Cl-covered Au(111) at a coverage of 1.1 Cl atoms/nm², starting from the clean surface, periodic surface cell, 0.87 nm² in area / r2SCAN+rVV10 (remark: from a provisional projection) / avg. ICOHP (Au–Au back bonds, intact), before modification, surface Au binding 1 added Cl: -0.68 eV / mean ICOHP per intact Au–Au back bond in the modified surface, surface Au carrying 1 added Cl: -0.63 eV